{"compound": "ZrFe5P3", "space_group": "Pnma", "system": "(101) surface, ending in ZrFe over FeP", "method": "r²SCAN", "work function [eV]": 4.05}
{"compound": "cubic TaNiGa", "space_group": "F-43m, no. 216", "system": "(110)-oriented surface, TaNiGa-terminated, with TaNiGa beneath", "method": "r²SCAN", "outer atoms move out from slab middle (Ta) [Å]": -0.05, "outer atoms move out from slab middle (Ni) [Å]": -0.07, "outer atoms move out from slab middle (Ga) [Å]": -0.04}
{"compound": "trigonal discandium carbide", "space_group": "P-3m1, no. 164", "system": "(0001)-oriented surface, Sc-terminated, with C beneath", "method": "r²SCAN", "surface energy [J/m²]": 1.01}
{"compound": "rhombohedral Ba2LaSbO6", "space_group": "R-3, no. 148", "system": "vacancy on the O sublattice, growth conditions giving the lowest defect formation energy", "method": "r2SCAN with HSE06 band edges", "remark": "further charges may be stable", "formation energy with Fermi level at valence band top (charge +2) [eV]": -4.36, "formation energy with Fermi level at valence band top (charge +1) [eV]": -1.38, "formation energy with Fermi level at valence band top (charge 0) [eV]": 1.49}
{"compound": "trigonal SrZn2As2", "space_group": "P-3m1, no. 164", "system": "(10-12)-oriented surface, terminated by a half-occupied layer of Sr, with Zn beneath, from the bulk band edges", "method": "r²SCAN", "ionization energy [eV]": 3.16}
{"compound": "monoclinic Li5TaO5", "space_group": "C2/m, no. 12", "system": "Ta-on-Li antisite defect, 4i site at (0.29, 0, 0.15), under the growth conditions most favorable for the defect", "method": "r2SCAN with HSE06 band edges", "formation energy with Fermi level at valence band top (charge -2) [eV]": 14.06}
{"compound": "Al2SbAs", "space_group": "I-42d", "system": "(101) surface, ending in half a plane of Al over As, from the bulk band edges", "method": "HSE06", "ionization energy [eV]": 5.25}
{"compound": "monoclinic ordered Hg0.5Cd0.5O", "space_group": "C2/m, no. 12", "system": "(100)-oriented surface, O-terminated, with HgCd beneath", "method": "r²SCAN", "outer atoms move out from slab middle (O) [Å]": -0.07}
{"compound": "Ti2CS MAX phase", "system": "(10-11)-oriented surface, Ti-terminated, with C beneath", "method": "r²SCAN", "work function [eV]": 3.13}
{"compound": "cubic Zn4OS3", "space_group": "P-43m, no. 215", "system": "(100)-oriented surface, terminated by a half-occupied layer of Zn, with OS beneath, from the bulk band edges", "method": "r²SCAN", "ionization energy [eV]": 5.62}
{"compound": "monoclinic CrSb(PO4)2", "space_group": "P21/m, no. 11", "system": "(10-1)-oriented surface, O-terminated, with 2 O beneath, from the bulk band edges", "method": "HSE06", "ionization energy [eV]": 8.08}
{"compound": "hexagonal Ba3Ir(CN)3", "space_group": "P63/m, no. 176", "system": "(0001)-oriented surface, Ba3Ir(CN)3-terminated, with Ba3Ir(CN)3 beneath", "method": "r²SCAN", "outer atoms move out from slab middle (Ba) [Å]": -0.10, "outer atoms move out from slab middle (Ir) [Å]": -0.18, "outer atoms move out from slab middle (C) [Å]": 0.01, "outer atoms move out from slab middle (N) [Å]": -0.01}
{"compound": "Mg4IrPdSi2", "space_group": "P-6m2", "system": "(10-10) surface, ending in half a plane of Si over Mg2Pd", "method": "r²SCAN", "work function [eV]": 4.24}
{"compound": "tetragonal Cd3BeS4", "space_group": "I-42m, no. 121", "system": "Ni atom occupying a Cd lattice site, Wyck. 2a, frac. coords. 0 0 0, most defect-favoring growth limit", "method": "r2SCAN with HSE06 band edges", "formation energy with Fermi level in mid gap [eV]": 0.61}
{"compound": "Ru2HfSi", "space_group": "Fm-3m", "system": "(110) surface, ending in Ru2HfSi over Ru2HfSi, from the bulk band edges", "method": "HSE06", "ionization energy [eV]": 3.79}
{"compound": "tetragonal Be2GeSiP4", "space_group": "I-4, no. 82", "system": "neutral vacancy on the Si sublattice, Si-rich conditions", "method": "r²SCAN", "remark": "ends as P on Si's site beside a vacancy of P", "change of net moment [μB]": 0.0}